Simulation summary

With r2SCAN+rVV10, we obtain for Fe5Co3B4 (Cm) a DOS near E_F (about ±0.4 eV) of 0.520 states/eV per atom, a spin polarization around the Fermi energy of -52.25 % and a largest local spin magnetic moment μ_spin of 2.666 μB.
With DFT (r2SCAN), we obtain for CdSbAsO5 (P-1) a formation energy from the elements of -1.47 eV atom⁻¹.
Calculations on ScCl₂Br (No. 12) with r2SCAN+D3(BJ) yield a mean separation ⟨d⟩ between scandium and its 6 closest neighbors of 2.543 Å.
With N12, we obtain for HfTaGa (No. 46) an atomic volume of 17.7 Å³ per atom.
With r2SCAN+SOC, we obtain for a CsCuS(100) slab (No. 63) (10.5 Å thick film) a theoretical smallest direct gap of 1.403 eV.
Calculations on a Rh₂Pt(100) slab (No. 62) (5.4 Å thick film) with HSE12s yield a theoretical band gap of 0.00 eV.
Calculations on CaMgHg2As2 (P1) with DFT (PBEsol) yield an atomic volume of 23.8 Å³ per atom.
With TASK, we obtain for a BaRuIrGe₂(100) slab (No. 119) (8.5 Å thick film) a conduction band minimum below the vacuum level of 3.38 eV.
Calculations on Mn2Al5Ga (Pnnm) with DFT (PBEsol) yield a mean separation ⟨d⟩ between aluminum and its 2 closest neighbors of 2.438 Å.
Calculations on the (11-20) surface of Rh3Zn2Sb (P-3m1) (8.7 Å film) with SCAN+rVV10 (remark: doubtful: it includes the strain energy of another functional's geometry) yield a surface energy σ of 1.54 J/m2.
Calculations on Mg₃HgTe₃Se (No. 160) with hybrid DFT (HSE06) yield a formation energy from the elements of -0.90 eV atom⁻¹.
Calculations on Zr7TaAu2C4As2 (Cm) (close pair) with DFT (r2SCAN) (remark: doubtful) yield a defect–defect interaction energy (negative if attractive) of -0.001 eV.
Calculations on Pb substituting for Fe (next to 8 Fe) in Fe11Si5 (Pm-3m) (1 in 22) with DFT (r2SCAN) yield a substitution energy E_sub of 4.77 eV.
Calculations on Ta₃W₁₃ (No. 38) with SG4 yield a DOS near E_F (about ±0.4 eV) of 0.401 states/eV per atom.
With DFT (r2SCAN), we obtain for a Cd₅HgO₆(010) slab (No. 12) (15.0 Å thick film) a work function Φ of 4.84 eV.
With DFT (r2SCAN), we obtain for FrRbK₂Cl₄ (No. 10) a VRH shear modulus G of 8.24 GPa, a Young's modulus (Voigt–Reuss–Hill average) of 21.27 GPa, a ν (Hill average) of 0.290, a longitudinal acoustic velocity (polycrystalline average) of 3.016 km/s, an aggregate shear-wave velocity V_S of 1.640 km/s and a Debye temperature from elastic constants of 165.3 K.
Calculations on P substituting for Se in Sc2SeS (P63/mmc) (1 in 8) with DFT (r2SCAN) yield a substitution energy E_sub of 0.34 eV.
With SCAN, we obtain for Ti4AlN3 (P63/mmc) a formation energy from the elements of -1.67 eV atom⁻¹.
Calculations on YLu₃S₃O₄ (No. 38) with MACE-MPA-0 (machine-learned potential) yield an atomic volume of 16.3 Å³ per atom.
Calculations on the (110) surface of NbRuCu (I4mm) (4.6 Å film) with DFT (r2SCAN) yield a theoretical band gap of 0.00 eV.
With hybrid DFT (HSE06), we obtain for a W substitutional on Ga (WGa) in GaSb-I (sublattice concentration 1/16) (remark: doubtful: a missing or small moment may come from starting with too little spin, or none) a cell spin magnetic moment of 1 μB and a largest local spin magnetic moment μ_spin of 0.837 μB.
With DFT-LDA, we obtain for Ba4SrGaAl5 (P-6m2) a DOS near E_F (about ±0.4 eV) of 0.670 states/eV per atom.
Calculations on Y3ScSb3Te (Amm2) with DFT (r2SCAN) yield a mean separation ⟨d⟩ between yttrium and its 6 closest neighbors of 3.084 Å.
Calculations on a Ti substitutional on Nb (Ti_{Nb}) in NbV₂Al (No. 225) (sublattice concentration 1/8) with DFT (r2SCAN) (remark: doubtful) yield a cell spin magnetic moment of 0.000 μB and a largest local spin magnetic moment μ_spin of 2.095 μB.
Calculations on a BSi₂P(110) slab (No. 122) (12.3 Å thick film) with DFT (PBEsol) yield a theoretical band gap of 0.00 eV.
With WC, we obtain for MnRu₂As (No. 225) a DOS near E_F (about ±0.2 eV) of 0.603 states/eV per atom, an average Fermi velocity of 3.118 10⁵ m/s, a spin polarization around the Fermi energy of 92.22 % and a largest local spin magnetic moment μ_spin of 3.215 μB.
Calculations on a CaMgF₄(110) slab (No. 15) (9.6 Å thick film) with r2SCAN+D4 yield a surface energy σ of 0.80 J/m2.
Calculations on the (100) surface of SrPdNiAl5 (Imm2) (10.1 Å film) with DFT (PBEsol) yield a surface energy σ of 1.41 J/m2.
Calculations on Te substituting for S (site 1 of 3) in a sheet of Pt2S3Se (5.56% Te) with HSEsol (remark: doubtful) yield a conduction band minimum below the vacuum level of 4.17 eV.
Calculations on Sc2BiO2 (I4/mmm) with MACE-MPA-0 (machine-learned potential) (remark: without LO-TO splitting) yield an ω_max(Γ) of 571 cm-1.
With BEEF-vdW, we obtain for CoPt2Ni4 (R3m) a theoretical band gap of 0.00 eV.
Calculations on a Ga₅P₂Sb₃(100) slab (No. 44) (6.2 Å thick film) with DFT (PBEsol) yield a conduction band minimum below the vacuum level of 4.86 eV.